Formula & Symmetry & Case & Functional & Remark & net magnetic moment μ [μB/atom] \\
\hline
Fe11 Si1 & Cmmm, #65 & 9 GPa & PBEsol & - & 1.84 \\
cubic K$_2$ReCl$_6$ & - & +3% axial strain along [001] at fixed cross-section & HSE06 & not the ground state & 0.33 \\
Al1 Mn1 Ru1 Zr1 & F$\bar{4}$3m, #216 & +0.8% [001] uniaxial strain & PBEsol & - & 0.49 \\
Cs2 F5 Rh1 & P4/mmm, #123 & - & PBEsol & - & 0.02 \\
Mn5S6 & P-31c & - & PBEsol & not the ground state & 0.93 \\
Co1 Fe6 Mn3 Ni6 & I4mm, #107 & - & PBEsol & - & 1.66 \\
Gd2S2Te & I4/mmm & - & PBEsol & - & 2.80 \\
Ag1 O6 V2 & P$\bar{1}$, #2 & - & PBEsol & - & 0.11 \\